Calculated properties

formula & system & functional & remark & result \\
\hline
melt-quenched amorphous InGaZnO4 (quench rate 3 K/ps) & O atom (bonded to 4 Zn; 3.46 Å from the defect) at an O vacancy holding one H (charge -1; as H on metal; the missing O was bonded to 2 In and 1 Zn; nearest metals In at 1.8 Å, In at 1.9 Å, Zn at 2.2 Å, Ga at 3.3 Å and Zn at 3.5 Å) & DFT (r2SCAN) & such values missed their lab check; a learned potential made the glass; it may ionize in a larger cell; metals trap two of the electrons, and in HSE06 such forms are almost never as stable as charge +1 & nuclear quadrupole coupling constant C_Q of ¹⁷O -1.42 MHz; η (EFG) 0.18 \\
a-Ga-Zn-O (cation ratio Ga:Zn = 1:5) & O atom (bonded to 4 Zn at 1.89 to 2.34 Å), no defects, quench #3 & HSE06 on r²SCAN geometries & such values missed their lab check; a learned potential made the glass & nuclear quadrupole coupling constant C_Q of ¹⁷O 1.99 MHz \\
a-In-Zn-O (cation ratio In:Zn = 1:3) & O atom (of a hydroxyl; neighbours Zn at 1.91 Å (which has 4 O), In at 2.16 Å (5 O), In at 2.17 Å (6 O); H at 1.073 Å; 1.07 Å from the defect) at interstitial H (charge +1; as a hydroxyl; nearest metals Zn at 2.4 Å, Zn at 2.5 Å, In at 2.6 Å, In at 2.7 Å and In at 2.7 Å) & LAK on r²SCAN geometries & such values missed their lab check; a learned potential made the glass & nuclear quadrupole coupling constant C_Q of ¹⁷O 2.37 MHz; η (EFG) 0.45 \\
a-In-Zn-O (cation ratio In:Zn = 2:1) & O atom (bonded to 2 In and 2 Zn at 2.00 to 2.23 Å), no defects, quench #3 & DFT (r2SCAN) & such values missed their lab check; a learned potential made the glass; the sign means little, as η is near 1 & nuclear quadrupole coupling constant C_Q of ¹⁷O -1.29 MHz; η (EFG) 0.94 \\
a-In-Ga-O (cation ratio In:Ga = 1:1) & O atom (bonded to 1 In and 2 Ga at 1.86 to 2.05 Å), no defects, quench #5 & HSE06 on r²SCAN geometries & such values missed their lab check; a learned potential made the glass & nuclear quadrupole coupling constant C_Q of ¹⁷O 4.28 MHz \\
a-Ga-Zn-O (cation ratio Ga:Zn = 2:1) & O atom (bonded to 2 Ga and 1 Zn; 3.91 Å from the defect) at an O vacancy holding one H (charge -1; as H on metal; the missing O was bonded to 3 Ga; nearest metals Ga at 1.5 Å, Ga at 1.7 Å, Ga at 2.1 Å, Zn at 3.6 Å and Ga at 3.6 Å) & HSE06 on r²SCAN geometries & such values missed their lab check; a learned potential made the glass; metals trap two of the electrons & nuclear quadrupole coupling constant C_Q of ¹⁷O 5.24 MHz \\
non-crystalline In–Ga–Zn oxide with [In]:[Ga]:[Zn] = 1:2:1 & O atom (bonded to 1 In, 1 Ga and 1 Zn; 3.01 Å from the defect) at interstitial H (charge +1; as a hydroxyl; nearest metals Ga at 2.4 Å, Ga at 2.5 Å, Zn at 2.9 Å, In at 3.1 Å and Ga at 3.2 Å) & HSE06 on r²SCAN geometries & such values missed their lab check; a learned potential made the glass & nuclear quadrupole coupling constant C_Q of ¹⁷O 4.26 MHz \\
non-crystalline In–Ga–Zn oxide with [In]:[Ga]:[Zn] = 2:3:1 & O atom (bonded to 3 In and 1 Ga; 2.66 Å from the defect) at an O vacancy (charge +2; the missing O was bonded to 2 In and 2 Ga; nearest metals Ga at 2.4 Å, In at 2.5 Å, Ga at 2.6 Å, In at 2.9 Å and In at 3.6 Å) & LAK on r²SCAN geometries & such values missed their lab check; a learned potential made the glass & nuclear quadrupole coupling constant C_Q of ¹⁷O -1.65 MHz \\